With HSE06, we obtain for a missing C atom near the SiO2/4H-SiC(1-100) interface (in 4H-SiC, 5.6 Å from interface 2, site coordinated by 4 Si) (remark: one site in one model; this method missed its lab check) an E(+2/+1) − E_V in terms of the 4H-SiC valence band edge of 1.55 eV, an ε(+2/+1) relative to the conduction band minimum of 4H-SiC, measured downward of 1.59 eV, a Fermi level above the amorphous SiO2 VBM at which charge states +2 and +1 have equal formation energy of 4.04 eV, a CTL (+2/+1) depth below the a-SiO2 CBM of 3.43 eV, an E(+1/0) − E_V in terms of the 4H-SiC valence band edge of 1.68 eV and an ε(+1/0) relative to the conduction band minimum of 4H-SiC, measured downward of 1.45 eV.

Calculations on a near-interface C_Si defect in Al2O3/4H-SiC(0001) (1.0 Å into 4H-SiC from interface 1, the Si face (0001) against Al2O3, site bonded to 3 C + 1 O) with r2SCAN (remark: one site in one model; a metastable level in HSE06; includes a wider rearrangement of the stack; not converged with the cell's size; an unsure charge correction; the same calculation in HSE06 missed its lab check) yield an E(-1/-2) − E_V in terms of the 4H-SiC valence band edge of 1.22 eV.